Computed values

Crystal; Symmetry; System; Theory; Remark; Result
hexagonal WZrC₂; #187; (112̄0) surface, 7.6 Å thick layer; DFT (PBEsol); -; density of states within about 0.2 eV of the Fermi level 0.516 states/eV per atom
HfZrCN; R3m; (11-20) surface, 9.7 Å film; DFT (PBEsol); -; density of states within about 0.2 eV of the Fermi level 0.380 states/eV per atom
SnO₂; -; (001)-oriented slab, approximately 8 Å thick, with Nb on the outermost Sn sites; DFT (PBEsol); -; density of states within about 0.2 eV of the Fermi level 0.276 states/eV per atom
romarchite (SnO); -; -; WC; -; density of states within about 0.2 eV of the Fermi level 0.055 states/eV per atom
tetragonal AlFe₆AsN₂; #121; (100) surface, 7.8 Å thick layer; r2SCAN meta-GGA; -; "density of states within about 0.2 eV of the Fermi level 0.636 states/eV per atom; spin polarisation near the Fermi level -42.10 %; largest spin moment on one atom 2.342 μB"
Li4Mg2AuGa; R3m; (11-20) surface, 9.2 Å film; DFT (PBE); doubtful; density of states within about 0.2 eV of the Fermi level 0.418 states/eV per atom
orthorhombic MoP₂; #36; -; DFT (PBE); -; density of states within about 0.2 eV of the Fermi level 0.165 states/eV per atom
Au; -; (111) surface, 4.7 Å thick layer; PBE+D4; -; density of states within about 0.2 eV of the Fermi level 0.307 states/eV per atom
trigonal VNbC; #156; (112̄0) surface, 6.0 Å thick layer; r2SCAN meta-GGA; -; density of states within about 0.2 eV of the Fermi level 0.858 states/eV per atom
CoRuSi₂; -; (001)-oriented slab, approximately 9 Å thick, with Pt on the outermost Ru sites; DFT (PBEsol); -; density of states within about 0.2 eV of the Fermi level 0.656 states/eV per atom
trigonal Zr₂HfN₃; #164; (101̄0) surface, 11.1 Å thick layer; optB88-vdW; -; density of states within about 0.2 eV of the Fermi level 0.373 states/eV per atom
Ta5NbN6; P-62m; (10-10) surface, 9.0 Å film; DFT-LDA; -; density of states within about 0.2 eV of the Fermi level 0.483 states/eV per atom
tetragonal Al₂CoPtRu₂; #99; (110) surface, 4.1 Å thick layer; DFT (PBE); -; "density of states within about 0.2 eV of the Fermi level 1.074 states/eV per atom; spin polarisation near the Fermi level -6.42 %; largest spin moment on one atom 1.153 μB"
orthorhombic NiPtSi₂; #26; (010) surface, 17.3 Å thick layer; DFT (PBEsol); -; density of states within about 0.2 eV of the Fermi level 0.429 states/eV per atom
HfTiSi2; P21/m; -; r2SCAN meta-GGA; -; density of states within about 0.2 eV of the Fermi level 0.241 states/eV per atom
B2 ScCd; Pm-3m; (110) surface, 7.4 Å film; DFT (PBE); -; density of states within about 0.2 eV of the Fermi level 1.270 states/eV per atom